formula	symmetry	system	functional	¹¹B quadrupolar coupling constant C$_{Q}$ [MHz]	spin density integrated over the atom's Voronoi cell [electrons]
cubic boron nitride	-	$\mathrm{Co_{B}}$ defect, charge +1, spin 1/2, about Cs symmetry, nucleus: B with 4 N at 1.55 to 1.56 Å, 2.64 Å from the atom with the most spin, mean of 2 alike	r²SCAN on HSE06 geometries	0.39	0.006
HfSiO4	I41/amd	B on Si's site next to N on O's site, charge +3, spin 1/2, about C1 symmetry, nucleus: B with 4 O at 1.41 to 1.62 Å, part of the defect, 2.82 Å from the atom with the most spin	r²SCAN on HSE06 geometries	-2.01	0.000